Mo on Ru's site in amorphous Ru70Ta30, mean over sites | r²SCAN (remark: not checked against measurements; a learned potential made the glass; sites were chosen for an easy hop of the host's atom) | energy barrier for hopping into an adjacent Ru vacancy 0.41 eV
substitutional Ir on the Ru site in amorphous Ru46W28N26, mean over sites | r²SCAN (remark: not checked against measurements; a learned potential made the glass; some hops end in hardly any well; only 2 sites gave a value; sites were chosen for an easy hop of the host's atom) | energy barrier for hopping into an adjacent Ru vacancy 0.80 eV | ΔE_a vs Ru self-diffusion, vacancy hop (barrier difference − binding) -0.10 eV
substitutional B on the Ru site in amorphous Ru50Ta50, mean over sites | r²SCAN (remark: not checked against measurements; a learned potential made the glass; only 2 sites gave a value; sites were chosen for an easy hop of the host's atom) | energy barrier for hopping into an adjacent Ru vacancy 1.23 eV